optB86b-vdW predicts that a PtS2 monolayer on a polar single-layer CuGaP2Se6 substrate (PtS2(√3×√3)/polar layer(1×1), interlayer twist 30°, polar layer strained to commensurability, its Cu-free face at the interface, its dipole away from the interface) (remark: not checked against measurements; the polarity is only the starting one, as the polar layer doesn't keep both) has a valence band maximum relative to the vacuum above of -5.469 eV and a conduction band minimum relative to the vacuum above of -4.802 eV.

optB86b-vdW predicts that a bilayer of GaSe-type Ga2SSe (S-Ga-Ga-Se from the bottom) on GaS in AbbA BccB stacking (stacking listed bottom to top, anions in uppercase, layers strained to a common in-plane lattice constant) (remark: not checked against measurements) has a valence band maximum relative to the vacuum above of -5.817 eV and a conduction band minimum relative to the vacuum above of -3.888 eV.

r2SCAN+rVV10 predicts that the MoSSe/BP bilayer (MoSSe as S-Mo-Se from the bottom, BP uppermost) in AbA Ca stacking (stacking listed bottom to top, anions in uppercase, layers strained to a common in-plane lattice constant) (remark: not checked against measurements) has a valence band maximum relative to the vacuum above (at K) of -5.260 eV, a share of the valence band maximum on layer 1 from the bottom of 60 %, a share of the valence band maximum on layer 2 from the bottom of 40 %, a conduction band minimum relative to the vacuum above (at K) of -4.224 eV, a share of the conduction band minimum on layer 1 from the bottom of 5 % and a share of the conduction band minimum on layer 2 from the bottom of 95 %.

optB86b-vdW gives a bilayer of GaSe-type GaInS2 (S-In-Ga-S from the bottom) on HfSe2 in AbC BccB stacking (stacking listed bottom to top, anions in uppercase, layers strained to a common in-plane lattice constant) (remark: not checked against measurements) a valence band maximum relative to the vacuum above of -5.320 eV and a conduction band minimum relative to the vacuum above of -4.850 eV.

HSE06 on r2SCAN+rVV10 geometries predicts that an AbC-AbC-stacked parallel GeI2 bilayer (anion positions in capital letters, lowest atomic plane first) (remark: not checked against measurements) has a valence band maximum relative to the vacuum above (at 0.24 of the way from Γ to K) of -6.242 eV, a share of the valence band maximum on layer 1 from the bottom of 50 %, a share of the valence band maximum on layer 2 from the bottom of 50 %, a conduction band minimum relative to the vacuum above (at Γ) of -3.544 eV, a share of the conduction band minimum on layer 1 from the bottom of 50 % and a share of the conduction band minimum on layer 2 from the bottom of 50 %.

rev-vdW-DF2 predicts that bilayer ZnCl2 with CdI2-type layers stacked antiparallel in AbC AcB order (anion positions in capital letters, lowest atomic plane first) (remark: not checked against measurements) has a valence band maximum relative to the vacuum above of -7.944 eV and a conduction band minimum relative to the vacuum above of -3.680 eV.

optB86b-vdW predicts that a bilayer of MoSiGeN4 (N-Si-N-Mo-N-Ge-N from the bottom) in AbBcBbA CaAbAaC stacking (sites lettered from the bottom, anions in capitals) (remark: not checked against measurements) has a valence band maximum relative to the vacuum above of -5.905 eV and a conduction band minimum relative to the vacuum above of -5.214 eV.

r2SCAN+rVV10 gives a parallel bilayer of H-WTe2 on PtS2 in AbC BcB stacking (stacking listed bottom to top, anions in uppercase, layers strained to a common in-plane lattice constant) (remark: not checked against measurements) a valence band maximum relative to the vacuum above (at K) of -4.896 eV, a share of the valence band maximum on layer 1 from the bottom of 2 %, a share of the valence band maximum on layer 2 from the bottom of 98 %, a conduction band minimum relative to the vacuum above (at 0.70 of the way from Γ to K) of -4.360 eV, a share of the conduction band minimum on layer 1 from the bottom of 95 % and a share of the conduction band minimum on layer 2 from the bottom of 5 %.

DFT (LDA) predicts that a PtSSe (S-Pt-Se from the bottom) on PtSe2 bilayer in AbC AbC stacking (stacking listed bottom to top, anions in uppercase, layers strained to a common in-plane lattice constant) (remark: not checked against measurements) has a valence band maximum relative to the vacuum above of -4.693 eV and a conduction band minimum relative to the vacuum above of -4.512 eV.

rev-vdW-DF2 with spin-orbit coupling gives a parallel bilayer of MgBr2 on GaSe in AbbA BcA stacking (sites lettered from the bottom, anions in capitals, strained to a common lattice) (remark: not checked against measurements) a valence band maximum relative to the vacuum above (at 0.21 of the way from Γ to K) of -5.818 eV, a share of the valence band maximum on layer 1 from the bottom of 96 %, a share of the valence band maximum on layer 2 from the bottom of 4 %, a conduction band minimum relative to the vacuum above (at Γ) of -4.076 eV, a share of the conduction band minimum on layer 1 from the bottom of 97 % and a share of the conduction band minimum on layer 2 from the bottom of 3 %.

rev-vdW-DF2 predicts that a bilayer of GaSe-type GaInS2 (S-Ga-In-S from the bottom) on SnS2 in AbC AbbA stacking (stacking listed bottom to top, anions in uppercase, layers strained to a common in-plane lattice constant) (remark: not checked against measurements) has a valence band maximum relative to the vacuum above of -6.666 eV and a conduction band minimum relative to the vacuum above of -5.788 eV.

r2SCAN+rVV10 gives a bilayer van der Waals heterostructure of MgCl2 on ZrS2 in the antiparallel AbC AcB configuration (stacking listed bottom to top, anions in uppercase, layers strained to a common in-plane lattice constant) (remark: not checked against measurements) a valence band maximum relative to the vacuum above (at Γ) of -6.694 eV, a share of the valence band maximum on layer 1 from the bottom of 100 %, a share of the valence band maximum on layer 2 from the bottom of 0.00 %, a conduction band minimum relative to the vacuum above (at M) of -5.239 eV, a share of the conduction band minimum on layer 1 from the bottom of 100 % and a share of the conduction band minimum on layer 2 from the bottom of 0.00 %.

HSE06 on r2SCAN+rVV10 geometries gives a bilayer of GaSe-type Ga2SeTe (Te-Ga-Ga-Se from the bottom) on SnSe2 in AbC AccA stacking (stacking listed bottom to top, anions in uppercase, layers strained to a common in-plane lattice constant) (remark: not checked against measurements) a valence band maximum relative to the vacuum above (at Γ) of -5.699 eV, a share of the valence band maximum on layer 1 from the bottom of 0.00 %, a share of the valence band maximum on layer 2 from the bottom of 100 %, a conduction band minimum relative to the vacuum above (at M) of -5.308 eV, a share of the conduction band minimum on layer 1 from the bottom of 96 % and a share of the conduction band minimum on layer 2 from the bottom of 4 %.

HSE06 on r2SCAN+rVV10 geometries predicts that a 6-layer stack of BN in Ab Bc Ab Ca Bc Ca stacking (anion positions in capital letters, lowest atomic plane first) (remark: not checked against measurements) has a valence band maximum relative to the vacuum above (at 0.95 of the way from Γ to K) of -6.556 eV, a share of the valence band maximum on layer 1 from the bottom of 0.00 %, a share of the valence band maximum on layer 2 from the bottom of 0.00 %, a share of the valence band maximum on layer 3 from the bottom of 0.00 %, a share of the valence band maximum on layer 4 from the bottom of 8 % and a share of the valence band maximum on layer 5 from the bottom of 76 %.

r2SCAN+rVV10 gives 2D NbOI2 (monolayer, NbOI2 prototype) (biaxial strain of +4%, optimized from a polar starting geometry) (remark: not checked against measurements) a valence band maximum relative to the vacuum above (at X) of -5.494 eV and a conduction band minimum relative to the vacuum above (at Y) of -4.122 eV.

optB86b-vdW gives an AbC AbC parallel bilayer of CdI2-structured PbBr2 (anion positions in capital letters, lowest atomic plane first) (remark: not checked against measurements) a valence band maximum relative to the vacuum above of -7.018 eV and a conduction band minimum relative to the vacuum above of -4.365 eV.

r2SCAN+rVV10 gives a bilayer of α-In2Se3-type Ga2Te3 (fourfold side up) on α-In2Se3-type Ga2Te3 (fourfold side down) in AbBcA BcAaB stacking (anion positions in capital letters, lowest atomic plane first) (remark: not checked against measurements; a layer's own planes slip at some shifts, so it may keep its form only by symmetry) a valence band maximum relative to the vacuum above (at 0.30 of the way from Γ to M) of -4.473 eV, a share of the valence band maximum on layer 1 from the bottom of 50 %, a share of the valence band maximum on layer 2 from the bottom of 50 %, a conduction band minimum relative to the vacuum above (at 0.83 of the way from Γ to M) of -4.189 eV, a share of the conduction band minimum on layer 1 from the bottom of 50 % and a share of the conduction band minimum on layer 2 from the bottom of 50 %.

HSE06 on r2SCAN+rVV10 geometries gives a 6L MoS2 stack with AbA BcB AbA CaC AbA BcB stacking (anion positions in capital letters, lowest atomic plane first) (remark: not checked against measurements) a valence band maximum relative to the vacuum above (at Γ) of -5.788 eV, a share of the valence band maximum on layer 1 from the bottom of 7 %, a share of the valence band maximum on layer 2 from the bottom of 29 %, a share of the valence band maximum on layer 3 from the bottom of 32 %, a share of the valence band maximum on layer 4 from the bottom of 19 % and a share of the valence band maximum on layer 5 from the bottom of 10 %.

r2SCAN+rVV10 predicts that a HfS2 monolayer on a polar single-layer CuInP2Se6 substrate (HfS2(√3×√3)/polar layer(1×1), interlayer twist 30°, polar layer strained to commensurability, its Cu-free face at the interface, its dipole away from the interface) (remark: not checked against measurements) has a valence band maximum relative to the vacuum above (at Γ in the supercell's folded zone) of -5.859 eV, a share of the valence band maximum on layer 1 from the bottom of 100 %, a share of the valence band maximum on layer 2 from the bottom of 0.00 %, a conduction band minimum relative to the vacuum above (at M in the supercell's folded zone) of -5.124 eV, a share of the conduction band minimum on layer 1 from the bottom of 2 % and a share of the conduction band minimum on layer 2 from the bottom of 98 %.

optB86b-vdW predicts that top-layer PtSSe (S-Pt-Se from the bottom) over bottom-layer GaS, AbbA BcA stacking (stacking listed bottom to top, anions in uppercase, layers strained to a common in-plane lattice constant) (remark: not checked against measurements) has a valence band maximum relative to the vacuum above of -5.384 eV and a conduction band minimum relative to the vacuum above of -4.216 eV.

rev-vdW-DF2 with spin-orbit coupling gives an α-In2Se3-type Al2Te3 bilayer with AbBcA BaCcB stacking and the fourfold-coordinated cations of both layers away from the interface (anion positions in capital letters, lowest atomic plane first) (remark: not checked against measurements) a valence band maximum relative to the vacuum above (at 0.26 of the way from Γ to M) of -4.301 eV, a share of the valence band maximum on layer 1 from the bottom of 75 %, a share of the valence band maximum on layer 2 from the bottom of 25 %, a conduction band minimum relative to the vacuum above (at 0.91 of the way from Γ to M) of -3.658 eV, a share of the conduction band minimum on layer 1 from the bottom of 18 % and a share of the conduction band minimum on layer 2 from the bottom of 82 %.

r2SCAN+rVV10 predicts that a parallel bilayer of Bi2Te3 in AbCaB AbCaB stacking (anion positions in capital letters, lowest atomic plane first) (remark: not checked against measurements) has a valence band maximum relative to the vacuum above (at 0.08 of the way from Γ to K) of -5.370 eV, a share of the valence band maximum on layer 1 from the bottom of 50 %, a share of the valence band maximum on layer 2 from the bottom of 50 %, a conduction band minimum relative to the vacuum above (at Γ) of -4.355 eV, a share of the conduction band minimum on layer 1 from the bottom of 50 % and a share of the conduction band minimum on layer 2 from the bottom of 50 %.

rev-vdW-DF2 gives a bilayer of GaSe-type GaInS2 (S-Ga-In-S from the bottom) on ZrS2 in AbC BccB stacking (stacking listed bottom to top, anions in uppercase, layers strained to a common in-plane lattice constant) (remark: not checked against measurements) a valence band maximum relative to the vacuum above of -6.703 eV and a conduction band minimum relative to the vacuum above of -5.794 eV.

optB86b-vdW gives SnSSe (Se-Sn-S upward) on ZrS2, AbC AcB stacked heterobilayer (stacking listed bottom to top, anions in uppercase, layers strained to a common in-plane lattice constant) (remark: not checked against measurements) a valence band maximum relative to the vacuum above of -6.309 eV and a conduction band minimum relative to the vacuum above of -5.639 eV.

rev-vdW-DF2 with spin-orbit coupling predicts that AbbA/BaC-stacked SnSSe over GaSe (S, Sn and Se planes from the bottom up) (stacking listed bottom to top, anions in uppercase, layers strained to a common in-plane lattice constant) (remark: not checked against measurements) has a valence band maximum relative to the vacuum above (at 0.21 of the way from Γ to K) of -5.711 eV, a share of the valence band maximum on layer 1 from the bottom of 88 %, a share of the valence band maximum on layer 2 from the bottom of 12 %, a conduction band minimum relative to the vacuum above (at M) of -5.367 eV, a share of the conduction band minimum on layer 1 from the bottom of 3 % and a share of the conduction band minimum on layer 2 from the bottom of 97 %.

rev-vdW-DF2 gives a bilayer of PtSSe (S-Pt-Se from the bottom) in AbC BcA stacking (anion positions in capital letters, lowest atomic plane first) (remark: not checked against measurements) a valence band maximum relative to the vacuum above of -5.178 eV and a conduction band minimum relative to the vacuum above of -4.369 eV.

PBEsol with spin-orbit coupling predicts that AgAlP2S6 monolayer, CuInP2S6 structure type (P↑, relaxed from a polar initial configuration) (remark: not checked against measurements; it has no polar well) has a valence band maximum relative to the vacuum above (at M) of -5.767 eV and a conduction band minimum relative to the vacuum above (at Γ) of -3.738 eV.

PBEsol with spin-orbit coupling gives Al2Se2Te monolayer, α-In2Se3 structure, selenium-aluminum-tellurium-aluminum-selenium from the bottom (optimized from a polar initial structure, lower metal tetrahedrally and upper metal octahedrally coordinated) (remark: not checked against measurements; another form is lower than the polar one) a valence band maximum relative to the vacuum above (at Γ) of -5.168 eV and a conduction band minimum relative to the vacuum above (at M) of -4.964 eV.

DFT-PBEsol predicts that an SnS-type monolayer of PbSnSSe (Sn and Se above, Pb and S below) (relaxed from a polar start) (remark: not checked against measurements; it has no polar well) has a valence band maximum relative to the vacuum above of -4.380 eV and a conduction band minimum relative to the vacuum above of -3.538 eV.

DFT (LDA) gives a parallel bilayer of CdI2-type ZnCl2 on PtS2 in AbC BcA stacking (stacking listed bottom to top, anions in uppercase, layers strained to a common in-plane lattice constant) (remark: not checked against measurements) a valence band maximum relative to the vacuum above of -6.319 eV and a conduction band minimum relative to the vacuum above of -4.570 eV.

rev-vdW-DF2 with spin-orbit coupling predicts that a bilayer of ZrSSe (S-Zr-Se from the bottom) in AbC BaC stacking (sites lettered from the bottom, anions in capitals) (remark: not checked against measurements) has a valence band maximum relative to the vacuum above (at Γ) of -5.892 eV, a share of the valence band maximum on layer 1 from the bottom of 17 %, a share of the valence band maximum on layer 2 from the bottom of 83 %, a conduction band minimum relative to the vacuum above (at M) of -5.443 eV, a share of the conduction band minimum on layer 1 from the bottom of 99 % and a share of the conduction band minimum on layer 2 from the bottom of 1 %.

HSE06 on r2SCAN+rVV10 geometries predicts that a single layer of NbOI2-type ZrOF2 (polar input structure, geometry optimized) (remark: not checked against measurements; it has no polar well; another form is lower than the polar one) has a valence band maximum relative to the vacuum above (at Γ) of -8.038 eV and a conduction band minimum relative to the vacuum above (at Γ) of -2.920 eV.